Task: estimate the PBEsol result for the (110) surface of cubic CaZrF6 (Fm-3m) (12.0 Å film).
Answer: γ<sub>surf</sub> 0.5 J/m^2

Q: What does r2SCAN give for the (11-20) surface of Eu2PBr (R-3m) (4.2 Å film) (remark: doubtful: it includes the strain energy of another functional's geometry)?
A: The γ<sub>surf</sub> is 0.8 J/m^2.

Task: estimate the PET-OMAD-S (machine-learned potential) result for a (11-20)-oriented surface of hexagonal Pt<sub>2</sub>Zn<sub>4</sub>AlSi (P-6m2, #187) (6.3 Å thick).
Answer: γ<sub>surf</sub> 1.3 J/m^2

Q: What does MS0 give for the (100) surface of YZrAs (P4/nmm) (10.2 Å film) (remark: doubtful: it includes the strain energy of another functional's geometry)?
A: The γ<sub>surf</sub> is 1.4 J/m^2.

Q: What does PET-OMAD-S+D3(BJ) (machine-learned potential) give for the (100) surface of Cs2NbSeCl5 (I4mm) (14.6 Å film)?
A: The γ<sub>surf</sub> is 0.3 J/m^2.

Q: What does HISS give for the (11-20) surface of BaPtZn (P-6m2) (13.2 Å film) (remark: doubtful: it includes the strain energy of another functional's geometry)?
A: The γ<sub>surf</sub> is 0.7 J/m^2.

Task: estimate the PET-OMat-S (machine-learned potential) result for a (11-20)-oriented surface of trigonal Ca<sub>2</sub>MgIn<sub>6</sub> (P-3m1, #164) (9.6 Å thick).
Answer: γ<sub>surf</sub> 0.5 J/m^2

Q: What does r2SCAN give for the (110) surface of ZnInSn (F-43m) (18.6 Å film)?
A: The γ<sub>surf</sub> is 0.5 J/m^2.

Task: estimate the r²SCAN+rVV10 result for the (100) surface of Cd5S4Se (I-4) (13.9 Å film).
Answer: γ<sub>surf</sub> 0.9 J/m^2

Task: estimate the PET-OMat-S+D3(BJ) (machine-learned potential) result for a (010)-oriented surface of monoclinic TiSi<sub>3</sub>C<sub>4</sub> (Cm, #8) (6.3 Å thick).
Answer: γ<sub>surf</sub> 2.5 J/m^2

Task: estimate the PET-MAD-S 1.6 (machine-learned potential) result for a (10-10)-oriented surface of heterogenite (HCoO<sub>2</sub>) (R-3m, #166) (6.6 Å thick).
Answer: γ<sub>surf</sub> 2.6 J/m^2

Task: estimate the MACE-MPA-0+D3(BJ) (machine-learned potential) result for the (110) surface of K2NaCrH6 (Fm-3m) (5.7 Å film).
Answer: γ<sub>surf</sub> 0.7 J/m^2